## Hf4ZrRh [P4/mmm]
PBEsol+SOC results
remark: doubtful: it includes the strain energy of another functional's geometry
formation energy: -0.3 eV atom⁻¹

## LaFCl2 [P63/mmc]
PET-MAD-S 1.6+D3(BJ) (machine-learned potential) results
formation energy: -3.4 eV atom⁻¹

## HfZrAg10 [I4/mmm]
rev-vdW-DF2 results
remark: doubtful: it includes the strain energy of another functional's geometry
formation energy: 0.0 eV atom⁻¹

## Ba2PtSe [R-3m]
vdW-DF-cx results
formation energy: -1.4 eV atom⁻¹

## In4TeS3 [Pm]
r²SCAN results
formation energy: -0.6 eV atom⁻¹

## Ag2N2C2SO [Pm]
r²SCAN+D3(BJ) results
formation energy: 0.0 eV atom⁻¹

## CaMgAgAuGa [C2221]
GGA-PBEsol results
formation energy: -0.4 eV atom⁻¹

## WCr2 [Fd-3m]
GGA-PBEsol results
formation energy: 0.1 eV atom⁻¹